Simulation summary

- SrGaGeH (P3m1, No. 156), (01-12) facet: DFT-r2SCAN (remark: may be polar) specific surface energy 0.89 J m⁻²
- TaNbO4 (tantalum niobium oxide) (C2/m, No. 12), (001) facet: the study of adsorption in HSE06 (starting from r2SCAN's structures) OH adsorption energy (HSE06) -0.94 eV
- Pb4SnTe5 (lead tin telluride) (R-3m, No. 166), (10-110) facet: the study of adsorption in HSE06+D4 (starting from r2SCAN+rVV10's structures) HSE06-D4 E_ad of O 2.01 eV
- LiSrYS3 (lithium strontium yttrium sulfide) (Pnma, No. 62): G0W0 from r2SCAN (with r2SCAN's spin-orbit coupling added) calculated lowest direct energy gap at the G0W0 level including spin–orbit interaction 3.64 eV, calculated energy difference between the lowest direct and fundamental quasiparticle gaps (G₀W₀ including spin–orbit coupling) 0.00 eV
- MgHf3N4 (magnesium hafnium nitride) (C2/m, No. 12), (201) facet: DFT-r2SCAN work function Φ 3.03 eV
- IrW7Se16 (Amm2): r2SCAN+rVV10 E_form -0.49 eV per atom
- Sr2InN (strontium indium nitride) (Cmcm, No. 63): DFT-r2SCAN net magnetization 0.00 μB per atom
- Ca-Pt-Zn compound Ca3Pt2Zn (Pnma, No. 62): DFT-r2SCAN density 6.68 g cm⁻³, decomposition energy (negative if stable) 32 meV per atom, E_coh per atom 3.99 eV per atom, electronic density of states at the Fermi level N(E_F) 0.38 per eV per atom
- KHoTe4 (P4/nbm): DFT-HSE06 (remark: 4f levels left out) calculated min. direct gap 1.61 eV, calculated E_g (with SOC) 0.58 eV
- Ca2ZrO4 (calcium zirconium oxide) (Pbam, No. 55), (111) facet: band alignment (HSE06, as a correction to r2SCAN) conduction-band discontinuity ΔE_C with respect to GaN (HSE06 hybrid functional) 2.69 eV, HSE06 valence band offset (hole barrier) from GaN -0.38 eV, minimum carrier injection barrier from GaN at the lowest-energy surface in HSE06 -0.38 eV
- CaCu5-type GdFe5 (P6/mmm): DFT-r2SCAN maximum local magnetic moment 7.41 μ_B, magnetisation μ_0M 0.65 T, abs((N_↑ − N_↓)/(N_↑ + N_↓)) at E_F 62 %, lowest energy among non-FM spin configurations, referenced to FM -92 meV per magnetic atom; vs experimental value: saturation magnetisation = 0.45 T (hexagonal, 293 K)
- Mn4Co8Ga3As (manganese cobalt gallium arsenide) (R-3m, No. 166): DFT-r2SCAN shear modulus μ 103 GPa, tensile modulus 263 GPa
- Sc4NiCuSi6 (scandium nickel copper silicide) (Fmm2, No. 42), (113) facet, non-spin-polarized: DFT-r2SCAN specific surface energy 1.43 J m⁻²
- Ba-Au-Bi compound BaAu2Bi2 (P21/m, No. 11), (102) facet: r2SCAN+rVV10 specific surface energy 0.68 J m⁻²
- Cu2GaTe3 (copper gallium telluride) (Cc, No. 9): DFT-r2SCAN E_form -0.26 eV per atom
- Gd3MoO7 (P212121): r2SCAN+U cell volume per atom 13.4 Å³ per atom
- InAsSe (Pnma, No. 62), (001) facet: DFT-r2SCAN (remark: on (001), C next to In, H to Se) kinetic barrier to dissociation of surface-bound CH4 with the r2SCAN meta-GGA 2.77 eV, r²SCAN barrier height E_b for dissociative chemisorption of gaseous CH4 2.709 eV, r2SCAN dissociative adsorption energy of CH4 (adjacent fragments) 1.87 eV, r2SCAN transition-state energy for CH4 dissociation 2.71 eV
- BaBiO2Cl (Cmcm, No. 63): r2SCAN+rVV10 electron density-of-states effective mass 1.85 m_0, m*_DOS,h 5.79 m_0, minimum interband spacing to the next-higher band over near-edge electron states 0.52 eV, minimum directional electron effective mass 0.50 m_0, heaviest principal electron mass 2.85 m_0, magnitude of the exchange splitting of the conduction band edge 0.00 eV
- Sr2Cr3As2O2 (I4/mmm): r2SCAN+rVV10 bulk modulus B_0 80 GPa
- B1 PbS: DFT-r2SCAN density 7.45 g cm⁻³, decomposition energy (negative if stable) -367 meV per atom, E_coh per atom 3.55 eV per atom; vs experimental value: density = 7.61 g/cm³ (298 K), cohesive energy = 574.2 kJ/mol, or 2.976 eV per atom (298 K)
- spinel ZnIn2O4 (Fd-3m, No. 227): r2SCAN+rVV10 density 6.77 g cm⁻³, decomposition energy (negative if stable) 32 meV per atom, E_coh per atom 4.43 eV per atom
- Rb2SbBr5 (Pnma, No. 62): r2SCAN+rVV10 net magnetization 0.00 μB per atom
- Th5Si4 (thorium silicide) (P41212, No. 92), (101) facet: DFT-r2SCAN specific surface energy 1.23 J m⁻²
- Li4FeNbW2O12 (P1, No. 1): r2SCAN+U bulk modulus B_0 122 GPa
- Cu3Au-type Pt3Ge: DFT-r2SCAN calculated energy band gap 0.00 eV
- In2Se5 (indium selenide) (Cc, No. 9): r2SCAN+rVV10 E_form -0.46 eV per atom
- V5SiC2 (I4/mcm), (102) surface: DFT-r2SCAN specific surface energy 2.98 J m⁻²
- V20Si4C7As (Cmm2, No. 35): DFT-r2SCAN net magnetization 0.00 μB per atom
- V6FeNi (Pm-3), (211) surface: DFT-r2SCAN specific surface energy 2.89 J m⁻²
- OII-HfO2, (001) facet: DFT-r2SCAN specific surface energy 1.18 J m⁻²
- La-Ni-Pt compound La2NiPt (Amm2, No. 38): DFT-r2SCAN shear modulus μ 18 GPa, tensile modulus 51 GPa
- Zn3(AsO4)(BO3) (Pna21): DFT-r2SCAN E_form -1.77 eV per atom